Simulation summary

| compound | case | functional | remark | C 1s XPS peak position on a binding-energy scale zeroed at the adsorbate-free surface's vacuum level and calibrated with one measured line [eV] |
|---|---|---|---|---|
| α-cristobalite SiO2 (101) with silanol number α_OH = 4.9 nm⁻² (single silanols) | C atom (in C7H11Ru; bonded to 3 H and C; one of 2 alike) of the adsorbed product of the step O-H* + Ru(EtCp)(dmpd) → O-Ru(dmpd)* + EtCpH (dmpd = 2,4-dimethylpentadienyl), adsorbed at an areal density of 0.61/nm² | r2SCAN ΔSCF on r2SCAN+rVV10 geometries | its lab check passed, but had no case like this; the product may have lower forms | 290.48 |